Calculated properties

PW91 gives S replacing N (SN) in tetragonal Li<sub>2</sub>CN<sub>2</sub> (No. 139) (substitution level 1/18) (remark: doubtful: the moment doesn't fit the electron count, so bands are partly filled on this k-mesh) a net spin moment of the cell of 0.827 μB and a largest spin moment on one atom of 0.219 μB. DFT-PBE predicts that Cd replacing Tl (CdTl) in L12 LaTl<sub>3</sub> (No. 221) (substitution level 1/24) has a substitution energy of 0.1 eV. DFT-PBEsol predicts that monoclinic ZnSnO<sub>3</sub>(001) (No. 12) (t<sub>film</sub> = 11.8 Å) has a mean distance to the nearest neighbour of 1.949 Å, a distance between the film's outermost nuclei of 10.59 Å and a shortest distance between two atoms of 1.873 Å. DFT-PBE gives a neutral Zr-site vacancy (VZr) (4-fold site) in orthorhombic ZrTi<sub>2</sub>O (No. 65) (32-site supercell, all Δμ = 0 relative to the elemental phases) a defect formation energy of 3.0 eV. rSCAN predicts that orthorhombic Ir<sub>2</sub>Se<sub>3</sub> (No. 60) (remark: doubtful: it includes the strain energy of another functional's geometry) has an energy of formation of -0.3 eV/atom. DFT-PBE gives rhombohedral Y<sub>2</sub>O<sub>3</sub>(0001) (No. 167) (t<sub>film</sub> = 10.0 Å) a surface energy of 1.4 J/m2. As measured, Y2O3 (cubic, Ia-3) has a mean surface energy of 1.66 J/m² (surface enthalpy). revPBE gives the (110) surface of BiTaO4 (I41/amd) (10.6 Å film) (remark: doubtful: it includes the strain energy of another functional's geometry) a surface energy of 0.5 J/m2. PBE+D3(BJ) gives monoclinic ordered AsSbSe<sub>1.5</sub>Te<sub>1.5</sub> (No. 8) a mean spacing of the layers of 5.983 Å. PET-OMat-S+D3(BJ) (machine-learned potential) predicts that tetragonal Na<sub>3</sub>AsS<sub>4</sub>(001) (No. 114) (t<sub>film</sub> = 14.4 Å) has a surface energy of 0.5 J/m2. DFT-PBE gives a (101)-oriented film of Al<sub>2</sub>Cu (roughly 10 Å in thickness, outermost Cu sites occupied by Ir) a work function of 4.5 eV. DFT-PBE gives orthorhombic PbSnSTe(100) (No. 59) (t<sub>film</sub> = 8.7 Å) a surface energy of 0.2 J/m2. PW91 predicts that the (001) surface of WMo2 (Fmmm) (13.3 Å film) has a work function of 4.1 eV. DFT-PBEsol predicts that tetragonal TiMoN(110) (No. 109) (t<sub>film</sub> = 4.4 Å) has a density of states within about 0.2 eV of the Fermi level of 1.017 states/eV per atom. r2SCAN+D3(BJ) gives a neutral native Ga interstitial (Ga<sub>i</sub>) in orthorhombic ordered Ga<sub>0.25</sub>Al<sub>0.75</sub>As (No. 38) (64-site supercell, all Δμ = 0 relative to the elemental phases) (remark: doubtful: it includes the strain energy of another functional's geometry) a defect formation energy of 3.1 eV. DFT (LDA) gives cubic InN(110) (t<sub>film</sub> = 5.3 Å) a surface energy of 1.7 J/m2. DFT-PBEsol predicts that zinc-blende Si<sub>0.5</sub>Ge<sub>0.5</sub>(110) (No. 216) (3.9 Å thick hydrogen-passivated film) has a calculated band gap of 2.1 eV. When Si0.5Ge0.5 (alloy, amorphous) is measured, the optical gap is 1.45 eV (film, hydrogenated a-Si,Ge:H, about 50 at.% Ge, glow discharge, Tauc plot).